First-principles data

corundum (Al2O3), Mo substitutional on Al, charge -1, spin 1, about C3 symmetry, nucleus: O with 3 Al at 1.80 to 2.00 Å and 1 Mo at 2.12 Å, 2.12 Å from the atom with the most spin, mean of 3 alike by r2SCAN on HSE06 geometries -> quadrupole coupling eQVzz/h of ¹⁷O 2.28 MHz, net spin on the atom (in its Voronoi cell) 0.048 electrons
monoclinic ZrO2 (P21/c), complex of a N substitutional on O and an Y substitutional on Zr, charge +3, spin 1/2, on the O site with 3 Zr at a mean 2.09 Å, about C1 symmetry, nucleus: O with 1 N at 1.34 Å and 3 Zr at 2.28 to 2.58 Å, 1.34 Å from the atom with the most spin by r2SCAN on HSE06 geometries -> quadrupole coupling eQVzz/h of ¹⁷O -11.4 MHz, net spin on the atom (in its Voronoi cell) 0.174 electrons
m-HfO2, complex of a Sc substitutional on Hf and a W substitutional on Hf, charge +2, spin 1/2, about C1 symmetry, nucleus: O with 2 Hf at 2.14 to 2.25 Å and 1 Sc at 2.18 Å, with the most spin by r2SCAN on HSE06 geometries -> quadrupole coupling eQVzz/h of ¹⁷O -12.3 MHz, net spin on the atom (in its Voronoi cell) 0.713 electrons
bixbyite Y2O3, complex of a Ge substitutional on Y and a Zr substitutional on Y, charge +1, spin 1/2, on the Y site with 6 O at a mean 2.28 Å and the Y site with 6 O at a mean 2.28 Å, about C1 symmetry, nucleus: O with 1 Ge at 1.85 Å and 3 Y at 2.34 to 2.52 Å, 1.85 Å from the atom with the most spin by r2SCAN on HSE06 geometries (remark: this charge is never the stable one) -> quadrupole coupling eQVzz/h of ¹⁷O -5.25 MHz, net spin on the atom (in its Voronoi cell) 0.080 electrons
rock-salt MgO, complex of a B substitutional on Mg and a Ga substitutional on Mg, charge +1, spin 1/2, about Cs symmetry, nucleus: O with 1 B at 1.53 Å and 5 Mg at 2.09 to 2.39 Å, 1.53 Å from the atom with the most spin by r2SCAN on HSE06 geometries (remark: this charge is never the stable one) -> quadrupole coupling eQVzz/h of ¹⁷O -4.25 MHz, net spin on the atom (in its Voronoi cell) 0.043 electrons
argutite (GeO2), Cd substitutional on Ge, charge 0, spin 1, about D2h symmetry, nucleus: O with 2 Ge at 1.84 Å and 1 Cd at 2.04 Å, 2.04 Å from the atom with the most spin, mean of 2 alike by r2SCAN on HSE06 geometries -> quadrupole coupling eQVzz/h of ¹⁷O 8.73 MHz, net spin on the atom (in its Voronoi cell) 0.188 electrons
HfSiO4 (I41/amd), B on Si's site next to N on O's site, charge -1, spin 1/2, about Cs symmetry, nucleus: O with 1 Si at 1.62 Å and 2 Hf at 2.11 to 2.25 Å, 2.88 Å from the atom with the most spin, mean of 2 alike by DD-PBE0 on HSE06 geometries (remark: the sign means little, as η is near 1) -> quadrupole coupling eQVzz/h of ¹⁷O 2.53 MHz
rutile TiO2, Ru substitutional on Ti, charge 0, spin 1, about D2h symmetry, nucleus: O with 1 Ru at 1.95 Å and 2 Ti at 1.99 Å, 1.95 Å from the atom with the most spin, mean of 2 alike by r2SCAN on HSE06 geometries -> quadrupole coupling eQVzz/h of ¹⁷O -3.27 MHz, net spin on the atom (in its Voronoi cell) 0.116 electrons
HfZrO4 (Pc), Au on Hf's site, polar orthorhombic phase, Hf and Zr in alternate (001) planes, charge -2, spin 1/2, about C1 symmetry, nucleus: O with 1 Zr at 2.07 Å, 1 Hf at 2.08 Å and 1 Au at 2.09 Å, 2.09 Å from the atom with the most spin by r2SCAN on HSE06 geometries -> quadrupole coupling eQVzz/h of ¹⁷O -4.46 MHz, net spin on the atom (in its Voronoi cell) 0.107 electrons
InGaZnO4 (P2/m), Os on Ga's site, Ga and Zn ordered in rows, charge 0, spin 3/2, about Cs symmetry, nucleus: O with 2 Zn at 1.96 Å, 1 Ga at 2.00 Å and 1 Os at 2.22 Å, 2.22 Å from the atom with the most spin by r2SCAN on HSE06 geometries -> quadrupole coupling eQVzz/h of ¹⁷O -1.24 MHz, net spin on the atom (in its Voronoi cell) 0.175 electrons
A-type La2O3, Ni substitutional on La, charge 0, spin 3/2, about C3v symmetry, nucleus: O with 1 Ni at 1.94 Å and 3 La at 2.35 Å, 1.94 Å from the atom with the most spin by r2SCAN on HSE06 geometries -> quadrupole coupling eQVzz/h of ¹⁷O -4.13 MHz, net spin on the atom (in its Voronoi cell) 0.169 electrons